DFT results

r2SCAN predicts that HgMn3S2Te2 [R3m] (remark: not the ground state) has a V/N of 27.7 Å^3/atom. PBEsol predicts that BaSrI4 [R-3m] has a V/N of 43.1 Å^3/atom.